DFT results

Formula  Theory  Remark  Result
non-crystalline Ge–Te–Se (5 at.% Ge, 52 at.% Te and 43 at.% Se)  r2SCAN+rVV10  a learned potential made the glass  harmonic specific heat at 500 K 0.237 J/g·K; harmonic specific heat at 600 K 0.238 J/g·K
amorphous Co84Y16  r²SCAN  a learned potential made the glass  harmonic specific heat at 500 K 0.382 J/g·K; harmonic specific heat at 600 K 0.385 J/g·K
a-Fe–Co–Nb–B (74 at.% Fe, 7 at.% Co, 6 at.% Nb and 13 at.% B)  r²SCAN  a learned potential made the glass  harmonic specific heat at 100 K 0.226 J/g·K; harmonic specific heat at 150 K 0.317 J/g·K; harmonic specific heat at 200 K 0.369 J/g·K; harmonic specific heat at 250 K 0.400 J/g·K; harmonic specific heat at 300 K 0.420 J/g·K; harmonic specific heat at 400 K 0.442 J/g·K
non-crystalline As–S (39 at.% As and 61 at.% S)  r2SCAN+rVV10  a learned potential made the glass  harmonic specific heat at 500 K 0.492 J/g·K; harmonic specific heat at 600 K 0.498 J/g·K
non-crystalline aluminum lanthanum magnesium oxide (La/(Al+La+Mg) = 0.37, Mg/(Al+La+Mg) = 0.24)  r2SCAN+rVV10  a learned potential made the glass  harmonic specific heat at 100 K 0.199 J/g·K; harmonic specific heat at 150 K 0.303 J/g·K; harmonic specific heat at 200 K 0.383 J/g·K; harmonic specific heat at 250 K 0.444 J/g·K; harmonic specific heat at 300 K 0.489 J/g·K; harmonic specific heat at 400 K 0.548 J/g·K
non-crystalline Ge–As–Se (38 at.% Ge, 28 at.% As and 34 at.% Se)  r2SCAN+rVV10  a learned potential made the glass  harmonic specific heat at 500 K 0.324 J/g·K; harmonic specific heat at 600 K 0.326 J/g·K
non-crystalline silicon boron zinc oxide (B/(Si+B+Zn) = 0.07, Zn/(Si+B+Zn) = 0.07)  r2SCAN+rVV10  a learned potential made the glass; the cells have voids  harmonic specific heat at 500 K 0.940 J/g·K; harmonic specific heat at 600 K 1.00 J/g·K
non-crystalline lanthanum tellurium oxide (La/(La+Te) = 0.45)  r2SCAN+rVV10  a learned potential made the glass  harmonic specific heat at 100 K 0.184 J/g·K; harmonic specific heat at 150 K 0.247 J/g·K; harmonic specific heat at 200 K 0.292 J/g·K; harmonic specific heat at 250 K 0.324 J/g·K; harmonic specific heat at 300 K 0.347 J/g·K; harmonic specific heat at 400 K 0.377 J/g·K